Computed values

compound & space group & system & functional & mean electron mass [electron masses] \\
\hline
SrMg$_{2}$AsP & P$\bar{3}$m1, No. 164 & periodic 2/2 multilayer & DFT (PBEsol) & 0.38 \\